## HfO2 (Pca2_1), tungsten substitutional on hafnium, charge -2, spin 1, about C1 symmetry, nucleus: Hf with 7 O at 2.04 to 2.30 Å and 1 W at 2.88 Å, 2.88 Å from the atom with the most spin
PBEsol on HSE06 geometries results
remark: this charge is never the stable one; the electron may be partly the host's own
∫(ρ↑ − ρ↓) dV over the atom's Voronoi cell: -0.016 electrons

## step NH3* → NH2* + H* on hfac-precovered Ru(0001) (1.3 hfac/nm²), 1.59 nm² cell, hfac: hexafluoroacetylacetonate
optB88-vdW//rev-vdW-DF2 results
remark: the same calculation in rev-vdW-DF2 missed its lab check on clean surfaces' barriers
ETS − EIS, with the adsorbed reactant as initial state: 1.58 eV
reverse Ea relative to isolated adsorbed products: 1.29 eV

## corundum (Al2O3), germanium substitutional on aluminum neighboring a lanthanum substitutional on aluminum, minimum-energy configuration at every charge state
HSE06 results
remark: the supercell may bias an open shell's anisotropy; not checked against measurements
∂E^f/∂ε_biax, (001) plane, tensile ε > 0, q = +2, EF = VBM: -444 meV/%
strain sensitivity of the defect formation energy under [100] uniaxial tensile stress, signed minimum over orientations (q = +2, Fermi level at VBM): -188 meV/%
max. dE_f/dε over orientations (uniaxial stress ∥ [100], tensile ε > 0, q = +2, EF = E_VBM): -133 meV/%

## OH-terminated amorphous SiO2 (4.1 OH nm⁻²), band of the bend of OH bonded to Si (mixed with the motion of the slab's own bonds; the higher in wavenumber of 2 such; one mode per cell) at the reacting site before the step O-H* + SiHCl3 → O-SiHCl2* + HCl, cell area 1.5 nm²
PBEsol results
remark: not checked against measurements; one small patch, and a learned potential made the glass; less sure, as it couples to atoms that were held; rough, from few k-points
IIR per cell (in-plane, x + y): 280 km/mol

## 3C-SiC (F-43m), Cr on C's site, charge +2, 2 unpaired electrons, Cr relaxed off the site, like an interstitial beside a vacancy, no free-carrier scattering, 1e20 defects/cm³
HSE06 (partly with r²SCAN force constants) + T-matrix and Boltzmann transport results
remark: the same calculation in r2SCAN missed its lab check on dopants that give free carriers; the defect's scattering is probably a little low; leaves out scattering by the defect's spin or reorientation; may not be converged in the phonon mesh; from a small supercell, whose images affect the defect strongly; the force constants are rough
lattice thermal conductivity at room temperature with defect scattering from force-constant changes only: 177 W m⁻¹ K⁻¹

## CH3CH2O adsorbed on CH2CHCH2-precovered Rh(111) with 3.0 CH2CHCH2 per nm², surface cell area 1.01 nm²
rev-vdW-DF2 results
net charge of the adsorbed species by Bader analysis: -0.46 e
ΔΦ_ads: -0.10 eV
maximum harmonic vibrational wavenumber of the adsorbate: 3008 1/cm

## bare (10-10)-oriented wurtzite ZnO substrate, reaction Zr(NMe2)4 → Zr(NMe2)3* + NMe2* (dissociative adsorption), 1.34 nm² surface cell
rev-vdW-DF2//r²SCAN+rVV10 results
remark: r2SCAN+rVV10 missed its lab check on barriers; a higher saddle may lie on the way; crowded by its periodic images; the saddle covers only a later part of the step; the saddle covers only part of the step
reverse barrier height Eb,rev: 0.08 eV

## monoclinic ZrO2, zirconium self-interstitial, spin magnetic moments of 1 and 0 μB in charge states +3 and +2, respectively
DD-r²SCAN results
remark: such barriers missed their lab check, and real ones can be far lower
classical barrier for electron capture at charge state +3 (configuration-coordinate diagram): 0.66 eV
electron capture barrier from Marcus theory (initial charge state +3): 0.37 eV

## β-Si3N4 (P63/m), C on Si's site, net spin 1 μB at charge -1 and 0 μB at charge -2
r2SCAN results
remark: one charge is never the lowest (negative U); from an extrapolated curve; such barriers missed their lab check, and real ones can be far lower
classical barrier to hole trapping by the defect in charge state -2, from configuration-coordinate curves: 0.63 eV

## a-In-Zn-O (cation ratio In:Zn = 2:1), O atom (bonded to 2 In and 2 Zn; 3.80 Å from the defect) at an O vacancy holding two H (charge +2; as one H on metal and a hydroxyl; the missing O was bonded to 4 In; nearest metals In at 1.9 Å, In at 2.0 Å, In at 2.4 Å, In at 2.6 Å and In at 3.3 Å)
LAK on r²SCAN geometries results
remark: such values missed their lab check; a learned potential made the glass; includes a lasting rearrangement of the glass
C_Q(¹⁷O): -2.54 MHz

## H-Si(110) surface with each top Si atom singly terminated, etch step (*Si)(*SiH)2Si• + IF5(g) → (*Si)(*SiH)2SiF + IF4(g) (the dangling bond taking F from IF5), 1.25 nm² surface cell
r²SCAN+rVV10 results
remark: its k-points omit Γ, so the gap may be too wide
vacuum-aligned HOMO level of the starting slab: -5.07 eV
vacuum-aligned LUMO level of the starting slab: -3.87 eV
position of the slab's highest occupied electronic level after the step and loss of any gaseous product (vacuum level set to zero): -5.45 eV

## a single B adatom on bare β-Mo2N(001)
transition-state theory on rev-vdW-DF2 results
remark: the same calculation in r2SCAN+rVV10 missed its lab check on barriers
surface-diffusion hop rate per path, lowest-barrier direction, 25 °C: 1e-29 s⁻¹
surface-diffusion hop rate per path, lowest-barrier direction, 100 °C: 3e-21 s⁻¹
surface-diffusion hop rate per path, lowest-barrier direction, 250 °C: 1.3e-11 s⁻¹
surface-diffusion hop rate per path, lowest-barrier direction, 400 °C: 3.1e-06 s⁻¹

## Pt(111) with a quarter monolayer of O adsorbed at fcc hollows in a (2×2) pattern, C atom (in C9H9O3Ru; bonded to O and Ru) of the adsorbed product of the step Ru(dmbd)(CO)3 → C9H9O3Ru* + H* (Ru(dmbd)(CO)3 dissociates at a C-H bond of one of the diene's methyls; dmbd = 2,3-dimethylbutadiene), adsorption density 0.94 nm⁻²
r²SCAN+rVV10 results
remark: the program warned about the relaxation's electronic state; the product may have lower forms
bond distance R(C–O): 1.14 Å
bond distance R(C–Ru): 1.86 Å
height z (z = 0 at the top heavy atom of the adsorbate-free surface): 2.6 Å

## the gas-phase dissociation SbH2(NEt2) → SbH2 + NEt2
ωB97M-V//ωB97X-D3(BJ) results
remark: not checked against measurements
bond dissociation energy at 0 K: 1.96 eV

## amorphous mixed oxide of indium, gallium and zinc in the atomic proportions 2:3:1, O atom (neighbours Ga at 1.87 Å (which has 4 O), Zn at 1.89 Å (4 O), In at 2.15 Å (6 O), In at 2.20 Å (6 O); 3.97 Å from the defect) at an O vacancy (charge 0; the missing O was bonded to 1 In and 2 Ga; nearest metals In at 1.3 Å, Ga at 1.8 Å, Ga at 2.4 Å, In at 3.3 Å and Zn at 3.5 Å)
r2SCAN results
remark: such values missed their lab check; a learned potential made the glass; the sign means little, as η is near 1
C_Q(¹⁷O): 1.06 MHz
asymmetry ηQ of the quadrupole coupling tensor: 0.91

## amorphous mixed oxide of indium, gallium and zinc in the atomic proportions 4:1:1, Zn atom (bonded to 5 O at 1.97 to 2.27 Å), quenched sample no. 7, free of defects
r2SCAN results
remark: such values missed their lab check; a learned potential made the glass
⁶⁷Zn quadrupole coupling C_Q (eQV_zz/h): -16.3 MHz
asymmetry ηQ of the quadrupole coupling tensor: 0.45

## a-Ga-Zn-O (cation ratio Ga:Zn = 1:5), O atom (bonded to 1 Ga and 3 Zn; 3.03 Å from the defect) at interstitial H (charge +1; as a hydroxyl; nearest metals Zn at 2.4 Å, Zn at 2.4 Å, Zn at 2.5 Å, Zn at 2.5 Å and Zn at 2.7 Å)
r2SCAN results
remark: such values missed their lab check; a learned potential made the glass; the sign means little, as η is near 1
C_Q(¹⁷O): -1.09 MHz
asymmetry ηQ of the quadrupole coupling tensor: 0.99

## second transition state in the aqueous cleavage of the Si-O bond of Si(C2H5)(CH3)2-OSiH3 (a cluster model of a silylated oxide or low-k film) by F⁻, 3 further explicit waters, etchant at 1 mol/L, associative path; at this point: Si-O breaks
ωB97M-V/SMD//B3LYP-D4 results
WBI(Si–O_leaving): 0.25
IAO net charge q(Si) of the central atom: 1.56 e
IAO charge on the leaving O: -1.02 e

## monoclinic Ga2O3, strontium substitutional on gallium, charge +2, spin 3/2, on the Ga site with 6 O at a mean 2.00 Å, about Cs symmetry, nucleus: O with 2 Ga at 1.87 Å and 1 Sr at 2.34 Å, 3.82 Å from the atom with the most spin
HSE06 results
remark: a lower, rearranged state exists; a state with opposed spins is lower; the ground state is unsure; the sign means little, as η is near 1
CQ(¹⁷O): -7.11 MHz
asymmetry of the EFG tensor: 0.92

## MgZn7Se8 (F-43m), Sn on Mg's site, an ordered alloy
r2SCAN results
number of unpaired spins in charge state +2: 0.0
number of unpaired spins in charge state +1: 1
number of unpaired spins in charge state 0: 0.0
Sn local moment for q = +1 (PAW sphere): 0.18 μB

## wurtzite AlN (P6_3mc), beryllium substitutional on aluminum neighboring a silicon substitutional on aluminum, charge +1, spin 1/2, about Cs symmetry, nucleus: N with 4 Al at 1.89 to 1.90 Å, 2.89 Å from the atom with the most spin, mean of 2 alike
HSE06 results
p-projected spin magnetization within the atom's PAW sphere: 0.032 electrons

## ordered GeSe0.25S0.75 (P-1), lanthanum substitutional on germanium, ordered alloy, Wyckoff site 2i with 3 S neighbors at an average distance of 2.44 Å, chemical potentials of the pure elements
HSE06 results
remark: a hybrid suits this metal reservoir poorly; not checked against measurements
defect formation enthalpy with the Fermi energy at midgap: -4.35 eV
equilibrium charge state for a mid-gap Fermi level: 1 e
E_f(q = +1, EF = E_VBM): -5.17 eV

## am-In2O3, O atom (bonded to 4 In at 2.09 to 2.32 Å), quenched sample no. 6, free of defects
HSE06 on r²SCAN geometries results
remark: such values missed their lab check; a learned potential made the glass
C_Q(¹⁷O): 5.32 MHz

## SiO2 on Si0.75Ge0.25(001) strained to Si, Si atom (bonded to 3 Si at 2.35 to 2.54 Å; 2.1 Å from the defect's centre; 6.2 Å into the Si0.75Ge0.25 from the interface) at a Ge vacancy (charge 0; 7.7 Å into the Si0.75Ge0.25 from the interface) in a stack
r²SCAN ΔSCF on HSE06 geometries results
remark: atoms' shifts narrowly missed their lab check; one small model of the interface; the alloy is an ordered stand-in; the frozen core made Si's shifts 12% too large in test molecules
Si 2p core-level shift relative to the mean binding energy inside defect-free Si0.75Ge0.25: -0.10 eV

## gaseous SiCl3I, name: trichloroiodosilane
G0W0@ωB97X-D3(BJ)//ωB97X-D3(BJ) results
remark: not checked against measurements
BE of occupied level 9 (levels counted from the highest, degeneracies grouped): 21.9 eV
BE of occupied level 10 (levels counted from the highest, degeneracies grouped): 25.7 eV
BE of occupied level 11 (levels counted from the highest, degeneracies grouped): 26.8 eV

## anatase TiO2 co-doped with 1 Al and 1 P on Ti sites per 16 formula units, stress-free P1 structure, lowest-energy arrangement identified, parent anatase axes, a ≤ b
LDA results
remark: the same calculation in r2SCAN+rVV10 missed its lab check; the cell is polar, so this may be a frozen ferroelectric's response
polar soft-mode frequency ωSM along a: 269 1/cm
Δε_soft/ε_ion along b: 0.20
soft-mode fraction of the ionic dielectric constant along c: 0.30

## rutile (TiO2), rhodium substitutional on titanium, charge +1, spin 1, about Cs symmetry, nucleus: O with 3 Ti at 1.93 to 1.98 Å, 3.53 Å from the atom with the most spin, mean of 2 alike
HSE06 results
isotropic part of the ¹⁷O hyperfine tensor: -1.39 MHz
uniaxial hyperfine constant b of the oxygen-17 nucleus (A∥ = a + 2b): -0.67 MHz
CQ(¹⁷O): 1.89 MHz
asymmetry of the EFG tensor: 0.59
∫(ρ↑ − ρ↓) dV over the atom's Voronoi cell: 0.011 electrons
p-projected spin magnetization within the atom's PAW sphere: 0.010 electrons

## rutile SnO2 (P4_2/mnm), indium substitutional on tin neighboring a niobium substitutional on tin, charge +1, spin 1/2, about Cs symmetry, nucleus: Sn with 6 O at 2.05 to 2.08 Å, 4.77 Å from the atom with the most spin, mean of 2 alike
r²SCAN on HSE06 geometries results
∫(ρ↑ − ρ↓) dV over the atom's Voronoi cell: -0.001 electrons

## the reactant complex of the gas-phase addition MoO2Br2 + SiH3N(CH3)2 → MoO(N(CH3)2)(SiH3O)Br2, singlet
ωB97X-D3(BJ) results
interatomic distance R(Si-N) for the bond cleaved during the reaction: 1.81 Å
bond order (Mayer) of the Si–N bond broken on going from reactants to products: 0.80
Mo–N distance (bond formed in the reaction): 2.31 Å
MBO of the Mo–N bond that forms in the reaction: 0.42
Si–O distance (bond formed in the reaction): 3.44 Å
MBO of the Si–O bond that forms in the reaction: 0.00

## gas-phase protolysis WH2Cp2 + HN(CH3)2 → WH(N(CH3)2)Cp2 + H2
transition-state theory with Eckart tunneling on PW6B95-D3(BJ)//ωB97X-D3(BJ) results
remark: the same calculation in ωB97M-V missed its lab check on rates
log₁₀[k∞(100 °C)/(cm³ molec⁻¹ s⁻¹)]: -52.1
log₁₀[k∞(200 °C)/(cm³ molec⁻¹ s⁻¹)]: -44.2
log₁₀[k∞(300 °C)/(cm³ molec⁻¹ s⁻¹)]: -39.1
log₁₀[k∞(400 °C)/(cm³ molec⁻¹ s⁻¹)]: -35.4

## yttrium-doped TiO2 anatase with interstitial lithium (1 Y in place of Ti and 1 Li_int in 16 formula units), most stable configuration found, fully relaxed cell, P1 symmetry
r²SCAN+rVV10 results
remark: not checked against measurements
smallest lattice constant: 3.813 Å
median cell edge length: 3.830 Å
largest unit cell length: 9.602 Å
volume per formula unit: 35.05 Å^3
maximum displacement from an ideal lattice site: 0.33 Å

## C (Fd-3m), interstitial C next to interstitial H, charge 0, Cs symmetry, atom: the defect's C, with 1 H and 3 C as neighbours
r2SCAN results
largest eigenvalue of the on-site force-constant matrix (all other atoms held fixed): 93.4 eV/Å²
self-force constant along the middle principal axis with the rest of the lattice frozen: 70.6 eV/Å²
on-site force constant along the softest direction (all other atoms fixed): 61.3 eV/Å²